DFT results

1. monoclinic OsTl2COBr2F3 in No. 14: r²SCAN+rVV10 total magnetic moment per atom 0.00 μ_B/atom
2. monoclinic IrSb2O5 in No. 15: r²SCAN+rVV10 V/N 12.1 Å³ per atom
3. monoclinic AlGaScFeN4 in No. 7: DFT (r2SCAN) max. atomic moment 3.55 Bohr magnetons, J_s 0.00 T, lowest energy among non-FM spin configurations, referenced to FM -43 meV per magnetic atom
4. tetragonal Al9P in No. 83: DFT (r2SCAN) total magnetic moment per atom 0.00 μ_B/atom
5. orthorhombic Pd8V3Ti in No. 47: DFT (r2SCAN) bulk elastic modulus 178 GPa
6. rhombohedral WTaFeMnSr2Ba2O12 in No. 146: DFT (r2SCAN) max. atomic moment 4.09 Bohr magnetons, J_s 0.00 T, lowest energy among non-FM spin configurations, referenced to FM -37 meV per magnetic atom
7. trigonal W4Sb2Se11 in No. 143: optB86b-vdW calculated electronic band gap 1.14 eV
8. hexagonal OsTh2Te in No. 194: the RPA on the bulk modulus (on r²SCAN's orbitals) bulk modulus K calculated within the RPA 92 GPa
9. orthorhombic SnHgCa in No. 62, (100) slab: r²SCAN+rVV10 electron work function 2.59 eV
10. orthorhombic RuAu2O5 in No. 51: DFT (r2SCAN) crystal density 8.20 g/cm3, energy relative to competing phases 40 meV per atom, cohesive energy E_c 3.92 eV per atom, electronic DOS g(E_F) 0.27 per eV per atom
11. orthorhombic Mg2Cu2O3 in No. 25: DFT (r2SCAN) crystal density 5.24 g/cm3, energy relative to competing phases 44 meV per atom, cohesive energy E_c 4.69 eV per atom, electronic DOS g(E_F) 0.07 per eV per atom
12. rhombohedral manganese bismuth telluride in No. 166: r²SCAN+rVV10 m_net per magnetic atom (spins free to rotate) 0.00 Bohr magnetons
13. orthorhombic CoCrThYSi4 in No. 59, double counting: fixed, bands: r2scan, kelvin: 600: r²SCAN+DMFT at 600 K with a fixed double counting magnetic-ion contribution to the states at the poorer edge of the DMFT gap (0 if there is no gap or a wide band sets it) 0.00 %
14. BiCuTiO4 in P21: r²SCAN+rVV10 total magnetic moment per atom 0.00 μ_B/atom
15. tetragonal SnZrF8 in No. 84: DFT (r2SCAN) V/N 18.2 Å³ per atom
16. monoclinic Al3LuO6 in No. 14: DFT (r2SCAN) crystal density 6.16 g/cm3, energy relative to competing phases 35 meV per atom, cohesive energy E_c 6.65 eV per atom
17. monoclinic BeZnMgS3 in No. 14: r²SCAN+rVV10 crystal density 3.12 g/cm3, energy relative to competing phases 153 meV per atom, cohesive energy E_c 3.92 eV per atom
18. chalcopyrite magnesium germanium arsenide: hybrid DFT (HSE06) calculated direct gap E_g^dir 1.57 eV
19. Fe2Ni2PdAs4 in Cm: r²SCAN+rVV10 formation energy from the elements -0.21 eV per atom
20. triclinic BP3N6 in No. 1: DFT (r2SCAN) bulk elastic modulus 168 GPa
21. tetragonal AlPa2C2 in No. 139: DFT (r2SCAN) crystal density 10.37 g/cm3, energy relative to competing phases -10 meV per atom, cohesive energy E_c 6.82 eV per atom, electronic DOS g(E_F) 0.72 per eV per atom
22. rhombohedral boron subarsenide in No. 166: r²SCAN+rVV10 total magnetic moment per atom 0.00 μ_B/atom
23. monoclinic SnNiCaN2 in No. 11: DFT (r2SCAN) (remark: the magnetic order is undecided) total magnetic moment per atom 0.07 μ_B/atom
24. LiHoCdP2 in P2/m: DFT (r2SCAN) V/N 20.1 Å³ per atom